DFT results

formula, space group, functional, ΔHf [eV/atom]
Y9Al5S21 (yttrium aluminum sulfide), R3, HSE, -1.94
Tm-Fe-Co compound Tm2FeCo2, Immm, r²SCAN, -0.17
monoclinic Ag3VO4, -, r2SCAN+rVV10, -1.29
Ca2FeNbO6, P21/c, r²SCAN, -2.87
Ti-Nb-Mo compound Ti3Nb2Mo, C2/m, r²SCAN, -0.02
Cs2NaInBi2, Ibam, r2SCAN+rVV10, -0.57
CdAlSbS, Pca2_1, r²SCAN, -0.57
Pd-Cd-In compound PdCd2In, P6_3/mmc, r²SCAN, -0.31
CuGeON, Pmc2_1, r2SCAN+rVV10, -0.66
Gd4AsSe3, I4/mmm, r²SCAN, -2.00
Zr-Co-In compound Zr4Co2In5, P2/m, GGA-PBEsol, -0.41
Y2NiP2, P63/mmc, r²SCAN, -1.53
Sc3TiN4, Cmmm, r²SCAN, -2.12
NiGe (nickel germanide), P2_13, r²SCAN, -0.08
HgCd5O6, C2/m, r²SCAN, -1.08
CsMg4P3 (cesium magnesium phosphide), P4/mmm, r²SCAN, -0.81
CaSb3 (calcium antimonide), P-1, r2SCAN+rVV10, -0.53
Cd3MnTe4 (cadmium manganese telluride), I-42m, r²SCAN, -0.57
TmNiSi2 (thulium nickel silicide), Cmcm, r²SCAN, -0.86
V3Mn3Si2 (vanadium manganese silicide), R3m, r²SCAN, -0.39
Ba2BiInSe5 (barium bismuth indium selenide), Cmc2_1, r2SCAN+rVV10, -1.45
Ca2Fe2N3 (calcium iron nitride), C2/m, r²SCAN, -0.73
Mg4ZnO5 (magnesium zinc oxide), I4/m, HSE, -2.52
Sb2TeS2, R-3m, r2SCAN+rVV10, -0.15